First-principles data

Task: estimate the transition-state theory on HSE06-D3(BJ)//r2SCAN+rVV10 result for the reaction N-H* + Ru(EtCp)2 → N-Ru(EtCp)* + EtCpH (Ru(EtCp)2 = bis(ethylcyclopentadienyl)ruthenium) on aminated m-HfO2(001) with 3.8 bridging NH2/nm² and 3.8 bridging OH/nm² (in-plane cell area 1.06 nm², pressure of the gas 10 Pa) (remark: r2SCAN+rVV10 missed its lab check on sticking probabilities; crowded by its periodic images; the slab has a lower form; with estimated vibrations).
Answer: log10 of the rate constant from the adsorbed state in s⁻¹ at 250 °C -10.8